Calculations on MgBC [P-6m2, #187] (spin polarisation off) with r2SCAN yield a volume of 8.7 Å³/atom. Calculations on yttrium scandium antimonide (YSc2Sb) [Cmcm, #63] with PBEsol yield a volume of 24.6 Å³/atom.